First-principles data

When tricarbonyl(trimethylenemethane)ruthenium adsorbed on a full inhibitor layer of (dimethylamino)trimethylsilane (bound by SiMe3(NMe2) + H* → SiC3H9* + C2H7N; 3.9 per nm²), less one molecule per cell, on amorphous Ta2O5 with 4.7×10¹⁴ OH/cm² (1.27 nm² supercell) is calculated with HSE06-D3(BJ)//r2SCAN+rVV10 (remark: not checked against measurements; one patch of a glass that a learned potential made; the slab has a lower form), the molecular adsorption energy (negative if bound) is -0.55 eV.
When 3-hexyne adsorbed on hydroxylated monoclinic ZrO2(-111) facet bearing 4.5 bridging OH groups per square nanometer (1.33 nm² supercell) is calculated with optB88-vdW//r2SCAN+rVV10 (remark: not checked against measurements), the molecular adsorption energy (negative if bound) is -0.88 eV.